[r2SCAN+rVV10] NiZr₁₉Br₁₉ (space group R3̄): volume per atom = 25 Å3/atom
[LAK] Ba7Ca16ZnP16 (space group P3m1): enthalpy of formation = -1.2 eV per atom
[DFT-PBEsol] Hf2GaC (space group P63/mmc): total magnetic moment per atom = 0.0 μB per atom
[DFT (r2SCAN)] SrNb2O6 (space group P-31m): ρ = 4.73 g/cc, energy relative to competing phases = 34 meV atom⁻¹, E_coh = 6.62 eV per atom; vs measured: SrNb2O6 (P21/c): density = 5.174 g/cm³ (from XRD lattice parameters)